With PBEsol+DMFT, we obtain for tetragonal Fe5Ir (space group #123) a computed E_gap of 0.00 eV.
With DFT (PBEsol), we obtain for trigonal La3P2S (space group #164) a ΔE_f of -1.84 eV/atom.
With vdW-DF3-opt2, we obtain for a freestanding sheet of trigonal PtSe6SnTi (space group #149) (4-layer stack) an ionization energy of 5.89 eV.
Calculations on Fe substituting for Si (site 1 of 2) in keatite (SiO2) (space group P43212) (1 in 12) with HLE17 (remark: doubtful: the run may have ended in a false, metastable or unconverged electronic or spin state) yield a computed largest spacing between adjacent energy levels near the Fermi level of 3.428 eV and a computed electronic gap between occupied and empty levels of 0.472 eV. As measured, undoped SiO2 (amorphous, fused silica) has a band gap of 9.0 eV (298 K).